Calculated properties

Within PBE+D3(BJ), a nanosheet of WMoS4 (Pmmn) (1 layer) is found to have a cleavage energy of 0.54 J/m2.
Within PBE+D3(BJ), a sheet of ZrSSe (P3m1) (3 layers) is found to have a cleavage energy of 0.46 J/m2.
A nanosheet of WMoO4 (Cm) (2 layers) was studied in PET-OMat-S+D3(BJ) (machine-learned potential), where its cleavage energy equals 0.41 J/m2.
A nanosheet of Mo2S3Se (P2_1/m) (2 layers) was studied in PBE+D3(BJ), where its cleavage energy equals 0.54 J/m2.
A nanosheet of In2SeS (P6_3mc) (3 layers) was studied in PBE+D3(BJ), where its cleavage energy equals 0.30 J/m2.
A nanosheet of ZrMo2O8 (P-3m1) (2 layers) was studied in r2SCAN+D3(BJ), where its cleavage energy equals 0.49 J/m2.
A nanosheet of HfZrN2Cl2 (C2/m) (1 layer) was studied in PBE+D3(BJ), where its cleavage energy equals 0.28 J/m2.
A sheet of Bi2Sb2SeTe5 (C2/m) (1 layer) was studied in PBE+D3(BJ), where its cleavage energy equals 0.43 J/m2.